DFT results

Task: estimate the ωB97M-V//ωB97X-D3(BJ) result for the reaction CuCl(g) + SiHCl3(g) → Cu(SiCl3)(g) + HCl(g).
Answer: transmission coefficient κ (Eckart tunneling, highest TS, 100 °C) 1, transmission coefficient κ (Eckart tunneling, highest TS, 200 °C) 1, transmission coefficient κ (Eckart tunneling, highest TS, 300 °C) 1 and transmission coefficient κ (Eckart tunneling, highest TS, 400 °C) 1

Task: estimate the ωB97M-V//ωB97X-D3(BJ) result for the gas-phase abstraction pathway from TaBr5 + CH3 to TaBr4 + CH3Br.
Answer: transmission coefficient κ (Eckart tunneling, highest TS, 100 °C) 1.1, transmission coefficient κ (Eckart tunneling, highest TS, 200 °C) 1.1, transmission coefficient κ (Eckart tunneling, highest TS, 300 °C) 1.1 and transmission coefficient κ (Eckart tunneling, highest TS, 400 °C) 1